DFT results

According to AM05, beta-Si₃N₄ has an energy relative to the Fd-3m structure of -74.45 meV/atom.